Calculated properties

When PNS2Cl6 in Immm is calculated with rev-vdW-DF2, the calculated minimum direct band gap is 1.176 eV.
When Fe$_7$Pt$_3$PdNi$_3$ in P4mm is calculated with r2SCAN, the calculated energy band gap is 0.00 eV.
When C$_4$H$_9$P$_7$ in P2$_1$/m is calculated with rVV10, the enthalpy of formation is 0.15 eV/atom.
When LaPd$_4$Al in Cmmm is calculated with LDA, the DOS near E$_F$ (about ±0.2 eV) is 0.313 states/eV per atom.